Computed values

[r²SCAN with HSE06 band edges] Mg4TiN4 (P-1), Nb substitutional on Ti (Nb_Ti) (remark: further charges may be stable): (+/0) CTL above the VBM = 2.74 eV, (+/0) CTL below the CBM = 0.04 eV
[HSE06] LaCuSe2 (P2_1/c), Zr substitutional on La (Zr_La) (remark: further charges may be stable): (+/0) CTL above the VBM = 1.29 eV, (+/0) CTL below the CBM = 0.43 eV
[HSE06] SrAu2O4 (I41/a), interstitial Sr (remark: further charges may be stable): (2+/0) CTL above the VBM = 1.58 eV, (2+/0) CTL below the CBM = 1.67 eV
[r²SCAN with HSE06 band edges] ordered Mg0.25Zn0.75S (P-43m), Zn antisite on the S site (Zn_S) (remark: further charges may be stable): (4+/2+) CTL above the VBM = 0.13 eV, (4+/2+) CTL below the CBM = 3.44 eV
[r²SCAN with HSE06 band edges] Ca2HfO4 (Pbam), Nb substitutional on Hf (Nb_Hf): (+/0) CTL above the VBM = 3.94 eV, (+/0) CTL below the CBM = 1.52 eV, (0/−) CTL below the CBM = 0.54 eV
[DD-RSH-CAM] ternary skutterudite Rh2Ge3Se3 (R-3), H interstitial (H_i): (+/−) CTL above the VBM = 0.13 eV, (+/−) CTL below the CBM = 0.75 eV
[DD-RSH-CAM] Ta9VO25 (I-4), Si substitutional on vanadium (Si_V) (remark: further charges may be stable): (+/0) CTL above the VBM = 1.44 eV, (+/0) CTL below the CBM = 3.84 eV
[r²SCAN with HSE06 band edges] cuspidine (Ca4Si2O7F2), interstitial O (O_i): (2+/+) CTL above the VBM = 0.34 eV